Simulation summary

When pyrochlore Gd2Mn2O7 is calculated with DFT (r2SCAN), the shear modulus is 115 GPa and the Young's modulus is 290 GPa. When CuGe64 (space group R-3m) is calculated with DFT (PBEsol), the shear modulus is 41 GPa and the Young's modulus is 101 GPa. When GaO (space group Imm2) is calculated with r²SCAN+rVV10, the shear modulus is 43 GPa and the Young's modulus is 107 GPa. We ran DFT (PBEsol) on MgHf3Fe8 (space group R3m) and found that its shear modulus is 86 GPa and its Young's modulus is 223 GPa. When chalcopyrite LiAlTe2 is calculated with r²SCAN+rVV10, the shear modulus is 14 GPa and the Young's modulus is 37 GPa. We ran DFT (r2SCAN) on Li2NiIn8 (space group P4/mmm) and found that its shear modulus is 20 GPa and its Young's modulus is 52 GPa. When Ba2O (space group P4/nmm) is calculated with DFT (r2SCAN), the shear modulus is 7 GPa and the Young's modulus is 19 GPa. We ran DFT (r2SCAN) on K3IrO4 (space group I4/mmm) and found that its shear modulus is 22 GPa and its Young's modulus is 56 GPa. We ran r²SCAN+rVV10 on ZnC4H2O4·2H2O (space group Cc) and found that its shear modulus is 14 GPa and its Young's modulus is 36 GPa. We ran r²SCAN+rVV10 on Y4In2O (space group P21/m) and found that its shear modulus is 30 GPa and its Young's modulus is 77 GPa. We ran DFT (r2SCAN) on TiGeSi (space group C2/c) and found that its shear modulus is 105 GPa and its Young's modulus is 251 GPa. When Ba2SrTeO6 (space group Fm-3m) is calculated with DFT (r2SCAN), the shear modulus is 54 GPa and the Young's modulus is 139 GPa. We ran DFT (r2SCAN) on Y7Al24VO48 (space group P1) and found that its shear modulus is 88 GPa and its Young's modulus is 224 GPa. We ran DFT (r2SCAN) on Nb36Ga17GeC18 (space group P-6m2) and found that its shear modulus is 111 GPa and its Young's modulus is 277 GPa. When Sr-hardystonite (Sr2ZnSi2O7) is calculated with r²SCAN+rVV10, the shear modulus is 48 GPa and the Young's modulus is 124 GPa. We ran r²SCAN+rVV10 on Rb3Cu8Se6 (space group C2/m) and found that its shear modulus is 20 GPa and its Young's modulus is 52 GPa.